r²SCAN gives Y6Pt2C in P21/c a closest Y–C contact distance of 2.44 Å and a closest Y–Pt contact distance of 2.83 Å.
r²SCAN gives La2Au3Ga4Al in P-4m2 a closest Au–Ga contact distance of 2.53 Å, a closest Ga–Al contact distance of 2.64 Å and a closest La–Ga contact distance of 3.32 Å.
r²SCAN+rVV10 predicts that C14H14F2N2NiO10S2 in P-1 has a closest H–O contact distance of 0.97 Å, a closest H–C contact distance of 1.08 Å, a closest C–O contact distance of 1.23 Å, a closest C–F contact distance of 1.35 Å, a closest N–C contact distance of 1.36 Å and a C–C nearest-neighbor distance of 1.38 Å.
r²SCAN+U gives LaW9O28 in P6mm a closest W–O contact distance of 1.73 Å and a closest La–O contact distance of 2.04 Å.
r²SCAN+U+rVV10 predicts that SrPb2CrCl8 in P2/m has a closest Cr–Cl contact distance of 2.44 Å, a closest Pb–Cl contact distance of 2.81 Å and a closest Sr–Cl contact distance of 2.85 Å.
r²SCAN predicts that Ba3NpZr2O9 in P-3m1 has a closest Zr–O contact distance of 2.09 Å, a closest Np–O contact distance of 2.22 Å and a closest Ba–O contact distance of 2.99 Å.
r²SCAN predicts that Y2CuSn3 in Fmmm has a closest Cu–Sn contact distance of 2.45 Å and a closest Y–Sn contact distance of 3.29 Å.
r²SCAN gives FePd5Cu6 in Immm a closest Pd–Cu contact distance of 2.56 Å and a closest Fe–Cu contact distance of 2.62 Å.
r²SCAN+U predicts that GaPuO3 in Pnma has a closest Ga–O contact distance of 1.96 Å and a closest Pu–O contact distance of 2.37 Å.
r²SCAN predicts that Ca2AgGa3Ge4 in P-4m2 has a closest Ga–Ge contact distance of 2.44 Å, a closest Ag–Ge contact distance of 2.65 Å and a closest Ca–Ag contact distance of 3.37 Å.
r²SCAN gives CaTi2Rh3 in P4/mmm a closest Ti–Rh contact distance of 2.56 Å and a Ca–Ca nearest-neighbor distance of 3.09 Å.
r²SCAN+rVV10 predicts that ScTaS4 in P2/m has a closest Ta–S contact distance of 2.42 Å and a closest Sc–S contact distance of 2.54 Å.